## 4H-SiC [P63mc], Ga on C's site, 4H polytype, hexagonal (h) C site, charge +2, 3 unpaired electrons, no free-carrier scattering, 1e20 defects/cm³, averaged over directions
PBEsol (partly with r2SCAN force constants) + T-matrix and Boltzmann transport results
remark: the same calculation in r2SCAN missed its lab check on dopants that give free carriers; the defect's scattering is probably a little low; leaves out scattering by the defect's spin or reorientation; from a small supercell, whose images affect the defect strongly
reduction of the lattice thermal conductivity at 300 K: 64 %
added thermal resistivity at 300 K: 4.1 m K/kW